First-principles data

When an N atom (bonded to 2 C and Ta) of intact adsorbed Ta(NtBu)(NEt2)3 on bare Si(100), with buckled dimers (p(2×2)) (coverage 0.42 per nm²) is calculated with HSE06 ΔSCF on r²SCAN+rVV10 geometries (remark: its lab check passed, but had no case like this; at best metastable, as a reacted form is lower), the core-level N 1s binding energy (from the vacuum level of the adsorbate-free surface, calibrated to one measured line) is 403.27 eV.
We ran PBEsol ΔSCF on r²SCAN+rVV10 geometries on a surface N atom (bonded to N and 2 Si; 0.1 Å below the adsorbate-free surface's top heavy atom; one of 2 alike) beside intact adsorbed O3 on bare β-Si3N4(10-10) (coverage 0.76 per nm²) (remark: its lab check passed, but had no case like this; a bond of the surface opens; less sure, as electrons probably drifted into a level that the hole pulls down) and found that its core-level N 1s binding energy (from the vacuum level of the adsorbate-free surface, calibrated to one measured line) is 404.17 eV and its core-level N 1s binding-energy shift (relative to the substrate's own line) is 0.51 eV.
We ran r²SCAN ΔSCF on r²SCAN+rVV10 geometries on an N atom (bonded to H and 2 C, and to Zn of the surface; donating an H bond to O) of intact adsorbed HNMe2 on hydroxylated wurtzite ZnO(0001), with 5.6 bridging OH per nm² (coverage 0.92 per nm²) (remark: the slab has an unscreened polarization field; the slab's own field lowers the top's lines by roughly 0.2 eV against the substrate's; a bond of the surface opens) and found that its core-level N 1s binding energy (from the vacuum level of the adsorbate-free surface, calibrated to one measured line) is 403.34 eV.
We ran PBEsol ΔSCF on r²SCAN+rVV10 geometries on an N atom (in C8H25HfN4; bonded to H, 2 C and Hf) of reacted Hf(NMe2)4 (split into C6H18HfN3 (on O) and C2H7N (with H from the slab, with no bond to the surface)) on (10-10)-oriented GaN whose outermost Ga atoms each carry one OH and whose outermost N atoms each carry one H (1.01 nm⁻² coverage) (remark: its lab check passed, but had no case like this; other products may be lower) and found that its core-level N 1s binding energy (from the vacuum level of the adsorbate-free surface, calibrated to one measured line) is 404.44 eV and its core-level N 1s binding-energy shift (relative to the substrate's own line) is 2.12 eV.
We ran HSE06 ΔSCF on r²SCAN+rVV10 geometries on an N atom (in C9H17N2O3Zr; bonded to 2 C and Zr, and to Zr of the surface; one of 2 alike) of the adsorbed product of the step O-Zr(C5H5)(NMe2)2* + O3 → O-Zr(C5H5)(NMe2)(NMeCH2-OOOH)* (earlier: ZrCp(NMe2)3 binds at O-H and loses NMe2 as HNMe2) on hydroxylated monoclinic ZrO2(-111), with 4.5 bridging OH per nm² (coverage 0.75 per nm²) (remark: its lab check passed, but had no case like this; the product may have lower forms) and found that its core-level N 1s binding energy (from the vacuum level of the adsorbate-free surface, calibrated to one measured line) is 402.80 eV.
We ran RPBE ΔSCF on r²SCAN+rVV10 geometries on an N atom (bonded to 2 C and Zr, and to Ta of the surface; N-C 1.47 to 1.48 Å, N-Zr 2.18 Å, N-surface Ta 2.34 Å) of intact adsorbed Zr(NEtMe)4 on distorted cubic TaN(100) without adsorbates (0.65 nm⁻² coverage) (remark: its lab check passed, but had no case like this; the thin slab distorts; the surface is metastable, as it has a lower form; the slab is probably too thin, so it may be 0.4 eV off; the hole is probably overscreened in this small cell) and found that its core-level N 1s binding energy (from the Fermi level, calibrated to one measured line) is 399.50 eV and its core-level N 1s binding-energy shift (relative to the substrate's own line) is 1.05 eV.
We ran PBEsol ΔSCF on r²SCAN+rVV10 geometries on an N atom (bonded to 2 O and La of the surface) of reacted NF3 (split into NO (with O from the slab, on La and O) and 3 × F (on La)) on La2O3(0001) (hexagonal phase, clean surface) (0.83 nm⁻² coverage) (remark: its lab check passed, but had no case like this; other products may be lower; a little less sure, as it converged slowly) and found that its core-level N 1s binding energy (from the vacuum level of the adsorbate-free surface, calibrated to one measured line) is 407.17 eV.
When an N atom (in C10H26MoN3O; bonded to C and Mo) of the adsorbed product of the step O-Mo(NtBu)2(NMe2)* + H2O → O-Mo(NtBu)(NHtBu)(NMe2)(OH)* (earlier: Mo(NtBu)2(NMe2)2 binds at O-H and loses NMe2 as HNMe2) on hydroxylated α-cristobalite SiO2(101) (single silanols, 4.9 OH/nm²) (0.61 nm⁻² coverage) is calculated with r²SCAN ΔSCF on r²SCAN+rVV10 geometries (remark: its lab check passed, but had no case like this; the product may have lower forms), the core-level N 1s binding energy (from the vacuum level of the adsorbate-free surface, calibrated to one measured line) is 403.75 eV.
When an N atom (bonded to 2 C and Sn) of intact adsorbed Sn(NMe2)4 on clean (100)-oriented MgO surface (0.71 nm⁻² coverage) is calculated with r²SCAN ΔSCF on r²SCAN+rVV10 geometries (remark: its lab check passed, but had no case like this), the core-level N 1s binding energy (from the vacuum level of the adsorbate-free surface, calibrated to one measured line) is 402.15 eV.
We ran PBEsol ΔSCF on r²SCAN+rVV10 geometries on an N atom (bonded to 2 C and Ta, and to Hf of the surface) of intact adsorbed Ta(NMe2)5 on amorphous HfO2 with 6.7 OH per nm² (coverage 0.84 per nm²) (remark: its lab check passed, but had no case like this; one small patch, and a learned potential made the glass; a bond of the surface opens) and found that its core-level N 1s binding energy (from the vacuum level of the adsorbate-free surface, calibrated to one measured line) is 402.70 eV.
When a surface N atom (bonded to 3 Al, and to C of the adsorbate; 0.1 Å above the adsorbate-free surface's top heavy atom; one of 2 alike) beside reacted dicobalt hexacarbonyl tert-butylacetylene (rearranged) on bare AlN(10-10) (coverage 0.59 per nm²) is calculated with HSE06 ΔSCF on r²SCAN+rVV10 geometries (remark: its lab check passed, but had no case like this; other products may be lower), the core-level N 1s binding energy (from the vacuum level of the adsorbate-free surface, calibrated to one measured line) is 403.08 eV and the core-level N 1s binding-energy shift (relative to the substrate's own line) is 1.96 eV.
When an N atom (bonded to 3 Al of the surface) of reacted NO (split into N (on Al) and O (on Al)) on bare Al(111) (coverage 0.91 per nm²) is calculated with r²SCAN ΔSCF on r²SCAN+rVV10 geometries (remark: its lab check passed, but had no case like this; other products may be lower), the core-level N 1s binding energy (from the Fermi level, calibrated to one measured line) is 395.52 eV.